DFT results

compound & space group & system & functional & result \\
\hline
SnGeSi$_2$O$_8$ & No. 143 & +2.4% biaxial strain in the (0001) plane, other dimensions held & r2SCAN meta-GGA & mean nearest-neighbour distance 1.651 Å; distance from germanium to the closest atom in its first coordination shell 1.723 Å; longest center-to-vertex distance in the Ge coordination polyhedron 1.735 Å \\
In2Al4PAs5 & P3m1 & +3.6% shear strain between [1-100] and [11-20] & GGA-PBEsol & mean nearest-neighbour distance 2.646 Å; distance from aluminum to the closest atom in its first coordination shell 2.557 Å; longest center-to-vertex distance in the Al coordination polyhedron 3.241 Å \\
Hf$_3$Zr$_2$S$_3$Se$_7$ & No. 156 & +1.5% biaxial strain in the (0001) plane, other dimensions held & r2SCAN+D3(BJ) & mean nearest-neighbour distance 2.647 Å; distance from hafnium to the closest atom in its first coordination shell 2.563 Å; longest center-to-vertex distance in the Hf coordination polyhedron 2.689 Å \\
Sb$_2$Se$_2$Te & No. 166 & +2% biaxial strain in the (0001) plane, other dimensions held & PBE+D3(BJ) & mean nearest-neighbour distance 2.904 Å; distance from tellurium to the closest atom in its first coordination shell 3.160 Å; longest center-to-vertex distance in the Te coordination polyhedron 3.160 Å \\
Ir$_3$Rh & No. 12 & +2.25% shear strain between [100] and [010] & GGA-PBEsol & mean nearest-neighbour distance 2.674 Å; distance from rhodium to the closest atom in its first coordination shell 2.689 Å; longest center-to-vertex distance in the Rh coordination polyhedron 2.737 Å \\
CdHg$_2$ZnS$_4$ & No. 8 & +3% shear strain between [010] and [100] & GGA-PBE & mean nearest-neighbour distance 2.467 Å; distance from sulfur to the closest atom in its first coordination shell 2.357 Å; longest center-to-vertex distance in the S coordination polyhedron 2.617 Å \\
MnFeCoIn & No. 216 & - & GGA-PBEsol & mean nearest-neighbour distance 2.565 Å; lattice parameter a 5.923 Å; mean distance d$_{avg}$ of the 8 nearest atoms from the In site 2.565 Å \\
Si$_3$CGe$_2$ & No. 156 & -4.5% biaxial strain in the (0001) plane, other dimensions held & GGA-PBEsol & mean nearest-neighbour distance 2.105 Å; distance from germanium to the closest atom in its first coordination shell 2.264 Å; longest center-to-vertex distance in the Ge coordination polyhedron 2.339 Å \\
SrRuO$_3$ & No. 74 & +3% biaxial strain in the (001) plane, other dimensions held & GGA-PBEsol & mean nearest-neighbour distance 2.109 Å; distance from strontium to the closest atom in its first coordination shell 2.493 Å; longest center-to-vertex distance in the Sr coordination polyhedron 2.605 Å \\
LuPO4 & I41/amd & on the lattice of LuVO4 & GGA-PBEsol & mean nearest-neighbour distance 1.699 Å; mean distance d$_{avg}$ of the 4 nearest atoms from the P site 1.571 Å \\
Mn3GaN & Pm-3m & +3.6% shear strain between [110] and [001] & GGA-PBE & mean nearest-neighbour distance 2.036 Å; distance from manganese to the closest atom in its first coordination shell 1.886 Å; longest center-to-vertex distance in the Mn coordination polyhedron 1.887 Å \\
NaLiTaNbO$_6$ & No. 146 & +3.6% biaxial strain in the (0001) plane, other dimensions held & GGA-PBE & mean nearest-neighbour distance 1.995 Å; distance from lithium to the closest atom in its first coordination shell 2.162 Å; longest center-to-vertex distance in the Li coordination polyhedron 2.531 Å \\
Pd$_2$GeSi & No. 11 & on the lattice of Ni2GeSi & GGA-PBEsol & mean nearest-neighbour distance 2.344 Å; mean distance d$_{avg}$ of the 10 nearest atoms from the Pd site 2.509 Å \\
Pt$_3$PdGeSi$_3$ & No. 6 & on the lattice of Pt3NiGeSi3 & GGA-PBE & mean nearest-neighbour distance 2.434 Å; mean distance d$_{avg}$ of the 10 nearest atoms from the Pd site 2.676 Å \\
SnZnSSe & No. 123 & on the lattice of PbZnSSe & r2SCAN meta-GGA & mean nearest-neighbour distance 2.820 Å; mean distance d$_{avg}$ of the 6 nearest atoms from the Sn site 2.848 Å \\
SnSi4C5 & R3m & +2.25% shear strain between [1-100] and [0001] & GGA-PBE & mean nearest-neighbour distance 1.910 Å; distance from tin to the closest atom in its first coordination shell 2.058 Å; longest center-to-vertex distance in the Sn coordination polyhedron 2.215 Å \\
CdIn2Se4 & I-4 & on the lattice of ZnIn2Se4 & GGA-PBEsol & mean nearest-neighbour distance 2.584 Å; mean distance d$_{avg}$ of the 4 nearest atoms from the Cd site 2.610 Å \\
WMoSe$_4$ & No. 187 & +1.6% biaxial strain in the (0001) plane, other dimensions held & PBE+D3(BJ) & mean nearest-neighbour distance 2.543 Å; distance from tungsten to the closest atom in its first coordination shell 2.547 Å; longest center-to-vertex distance in the W coordination polyhedron 2.547 Å \\
Zr$_3$SnS$_8$ & - & two-dimensional crystal & GGA-PBE & mean nearest-neighbour distance 2.582 Å; vertical height h between the lowest and highest atoms 2.929 Å; lattice parameter a 7.401 Å; mean distance d$_{avg}$ of the 6 nearest atoms from the Sn site 2.599 Å \\
TlScTe2 & P4/mmm & on the lattice of TlGaTe2 & GGA-PBEsol & mean nearest-neighbour distance 3.098 Å; mean distance d$_{avg}$ of the 10 nearest atoms from the Sc site 3.353 Å \\
SrPbTi2O6 & P4mm & on the lattice of CaPbTi2O6 & GGA-PBE & mean nearest-neighbour distance 1.998 Å; mean distance d$_{avg}$ of the 4 nearest atoms from the Sr site 2.565 Å \\
CaPt$_5$ & No. 191 & +2% biaxial strain in the (11-20) plane, other dimensions held & GGA-PBEsol & mean nearest-neighbour distance 2.753 Å; distance from platinum to the closest atom in its first coordination shell 2.657 Å; longest center-to-vertex distance in the Pt coordination polyhedron 2.722 Å \\
MnN & P63mc & +2% biaxial strain in the (0001) plane, other dimensions held & GGA-PBEsol & mean nearest-neighbour distance 1.854 Å; distance from manganese to the closest atom in its first coordination shell 1.854 Å; longest center-to-vertex distance in the Mn coordination polyhedron 1.866 Å \\
VSeTe & - & two-dimensional crystal & GGA-PBE & mean nearest-neighbour distance 2.574 Å; vertical height h between the lowest and highest atoms 3.532 Å; lattice parameter a 3.471 Å; cell length b 6.001 Å; mean distance d$_{avg}$ of the 6 nearest atoms from the V site 2.614 Å \\